Within r²SCAN+rVV10, Si substituting for P (Si_P) in dittmarite-type KH₂CoPO₅ (1 out of 4) is found to have a net spin moment of the cell of 13 μB and a largest spin moment on one atom of 2.792 μB.
Within PBEsol, a (110)-oriented film of LaPt (~13 Å thick, outermost La replaced by Gd) is found to have a density of states within about 0.2 eV of the Fermi level of 0.817 states/eV per atom, a spin polarisation near the Fermi level of -34.76 % and a largest spin moment on one atom of 6.907 μB.
tetragonal Ti₃Au₅ (P4/mmm) was studied in PBEsol (remark: without LO-TO splitting), where its highest zone-center phonon equals 242 cm-1.
B substituting for C (B_C) in monoclinic Sn₂Si₅C (Pm) (1 out of 4) was studied in TM, where its density of states within about 0.4 eV of the Fermi level equals 0.199 states/eV per atom.
Within EAM (force field), tetragonal Pt₁₂CoNi₂ (I4/m) is found to have an elastic Debye temperature of 270.2 K.
Within HSE06, a tetragonal In₂AsSb(100) slab (P4/nmm) (slab thickness = 8.5 Å) is found to have a work function of 4.53 eV.
Within PET-OMat-S (machine-learned potential), Ag2AlGaCl2Br6 (P1) is found to have a formation energy of -1.03 eV/atom.
Within PBEsol, a trigonal NbW₂AlN₄(112̄0) slab (P3m1) (slab thickness = 4.5 Å) is found to have an ionization potential of 3.64 eV.
a tetragonal Mg₃Au₂Zn(101) slab (P4/mmm) (slab thickness = 9.4 Å) was studied in r²SCAN, where its calculated band gap equals 0.00 eV.
A neutral Au antisite on the Cu site (Au_Cu) (13-fold site) in tetragonal Au₄Cu₃ (I4/mmm) (Cu-rich environment, 35 atoms per supercell) was studied in PBEsol, where its formation energy equals 0.19 eV.
The (100) surface of Hg5SeTe4 (I-4) (5.1 Å film) was studied in r²SCAN, where its ionization potential equals 5.44 eV.
A neutral N antisite on the Al site (N_Al) in Hf₂AlN MAX phase (P6₃/mmc) (32 atoms per supercell) was studied in r²SCAN, where its density of states within about 0.4 eV of the Fermi level equals 0.352 states/eV per atom.
Within r²SCAN, monoclinic Ga₂Al₃BAs₆ (Cm) is found to have a mean distance from As to its nearest neighbour of 2.302 Å.
monoclinic Ni₂Cu₃Al₅ (Cm) was studied in MACE-MPA-0 (machine-learned potential), where its shear modulus (Hill average) equals 67.73 GPa, its Young's modulus (Hill average) equals 172.5 GPa, its Poisson's ratio (Hill average) equals 0.274, its longitudinal speed of sound in a polycrystal equals 6.327 km/s, its transverse speed of sound in a polycrystal equals 3.531 km/s and its elastic Debye temperature equals 491.1 K.
monoclinic Ba₂Sr₂SnS₅ (Cm) was studied in SCAN (remark: doubtful: it includes the strain energy of another functional's geometry), where its energy of mixing from Sr4SnS5 and Ba4SnS5 in the I4/m structure equals 6.974 meV/atom.
Within r²SCAN, a neutral Zn antisite on the Se site (Zn_Se) (site 1 of 3) in trigonal Cd₂Zn₄S₃Se₃ (P3m1) (48 atoms per supercell) is found to have a mean outward shift of the defect site's first shell of neighbours of 0.049 Å and a largest shift of a host atom of 0.142 Å.
double perovskite La₂NiTiO₆ was studied in WC, where its calculated band gap equals 1.09 eV.
a wolframite-type MgWO₄(001) slab (P2/c) (slab thickness = 7.4 Å) was studied in PBEsol, where its electron affinity equals 4.12 eV.
NbW4Mo2 (Fmm2) was studied in PBEsol (remark: without LO-TO splitting), where its highest zone-center phonon equals 245 cm-1.
hexagonal HfZrCGe (P6̄m2) was studied in r²SCAN, where its density of states within about 0.4 eV of the Fermi level equals 0.355 states/eV per atom.
Within r²SCAN, a neutral Pt antisite on the Ni site (Pt_Ni) (next to 4 Fe, 3 Mn, 4 Ni and 1 Pt) in monoclinic MnFe₂Pt₂Ni₅ (C2/m) (30 atoms per supercell) is found to have a density of states within about 0.4 eV of the Fermi level of 0.560 states/eV per atom, a spin polarisation near the Fermi level of -46.18 %, a net spin moment of the cell of 43.37 μB and a largest spin moment on one atom of 3.723 μB.
hexagonal YTlSeTe (P6̄m2) was studied in WC (remark: doubtful: it includes the strain energy of another functional's geometry), where its formation energy equals -1.18 eV/atom.
A neutral Pd vacancy (site 5 of 5) in MgVPd14 (P4/mmm) (32-atom cell, from the pure elements) was studied in PBEsol, where its formation energy equals 1.58 eV.
Within PBEsol, a neutral In monovacancy (V_In) (next to 2 As and 2 P) in monoclinic In₅P₂As₂Sb (Cm) (30-site supercell, all Δμ = 0 relative to the elemental phases) is found to have a formation energy of 3.44 eV.